Simulation summary

We ran r²SCAN on La,Cl-codoped polar orthorhombic Hf<sub>0.5</sub>Zr<sub>0.5</sub>O<sub>2</sub> (Pca2₁) with La on 6.25% of cation sites and Cl on 3.12% of anion sites (zero pressure, one Hf<sub>15</sub>Zr<sub>15</sub>La<sub>2</sub>O<sub>62</sub>Cl<sub>2</sub> SQS) (remark: not checked against measurements) and found that its Hill bulk modulus is 187 GPa and its Hill shear modulus is 97 GPa.
When the Si surface vacancy on C11b MoSi<sub>2</sub>(103) with Mo/Si termination (unreconstructed surface) is calculated with r2SCAN + transition-state theory with r2SCAN vibrations (remark: this method missed its lab check on pure metals' adatoms; may include the magnetism of the slab's underside; uses lower magnetic states in which it wasn't relaxed; this ideal face wouldn't be stable in equilibrium), the log10 of the defect's own diffusion coefficient in cm²/s at 300 °C (along [010]) is -10.7.
When an O atom (neighbours Zn at 1.92 Å (which has 4 O), Zn at 1.93 Å (4 O), In at 2.08 Å (6 O)) in amorphous In-Zn oxide (In:Zn = 1:2) (defect-free, quenched sample 4, 1 eV broadening, energy scale calibrated to ZnO's measured peak) is calculated with r2SCAN with half a core hole (remark: not checked against measurements; a learned potential made the glass), the peak cross-section of the O K-edge absorption (1st of 3 peaks) is 0.99 Mb, the peak cross-section of the O K-edge absorption (2nd of 3 peaks) is 0.95 Mb and the peak cross-section of the O K-edge absorption (3rd of 3 peaks) is 0.70 Mb.
When the CH<sub>2</sub>C(C)CH<sub>2</sub>* → CH<sub>2</sub>C(C)CH* + H* step on a η2-CuAl(001) slab with Al/Cu termination, Miller indices referred to axes b < c < a is calculated with optB88-vdW//rev-vdW-DF2 (remark: the same calculation in rev-vdW-DF2 missed its lab check), the activation barrier from the adsorbed reactant is 1.89 eV.
When interstitial-type O defect near the boundary of non-crystalline ZrO<sub>2</sub> on non-crystalline Al<sub>2</sub>O<sub>3</sub> (2.7 Å from interface 1 in a-ZrO<sub>2</sub>, coordinated by 1 Al and 1 O in the +2 charge state and by 3 Al in the -2 charge state) is calculated with TASK (remark: one site in one model; the glass itself may hold the carrier; includes a wider rearrangement of the stack; the defect moves or rebonds away from this site; not converged with the cell's size; its depth differs with its charge; the same calculation in HSE06 missed its lab check), the transition level above valence band of amorphous ZrO2 (0/-2) is 0.84 eV.
When dangling bond on a silicon atom with two nitrogen and one oxygen nearest neighbors, in the vicinity of the Si<sub>4</sub>O<sub>5</sub>N<sub>2</sub>/Si(001) interface (4.1 Å into the amorphous Si4O5N2 from interface 1, total charge 0, reaction: Si-H + HCl → Si-Cl + H2) is calculated with RPBE + transition-state theory with a kT/h prefactor (remark: one path at one site in one model; not checked against measurements), the log10 of the zero-point-corrected forward rate per second (at 125 °C) is 5.9, the log10 of the zero-point-corrected forward rate per second (at 400 °C) is 9.0, the log10 of the zero-point-corrected reverse rate per second (at 125 °C) is 2.0 and the log10 of the zero-point-corrected reverse rate per second (at 400 °C) is 6.7.
We ran r2SCAN-D4/SMD//B3LYP-D4 with no outer waters on the aqueous equilibrium [Te(HO2)(OH)3] + H2O2 ⇌ [Te(HO2)2(OH)2(H2O)] (ligand, in any protonation state: peroxide) (remark: not checked against measurements, and ωB97M-V/SMD's mean absolute error on binding constants is 9.3 log units) and found that its log10 of the equilibrium constant at 25 °C is -0.5.
We ran LDA on r2SCAN+rVV10 geometries on a freestanding (-111)-oriented monoclinic HfO<sub>2</sub> (P21/c) thin film with a thickness of 6 cation layers (2x1 cell, bare film, Y-doped at 2 Hf sites with 1 O vacancy, cell area 87 Å², dopants in the 2nd cation layer) (remark: not checked against measurements; includes a move of the O vacancy to the surface) and found that its solution energy (taking up bixbyite Y2O3 and giving off monoclinic HfO2) is 0.440 eV per Y and its change on doping in the vacuum-level step (face near the dopants minus far face) is -0.31 eV.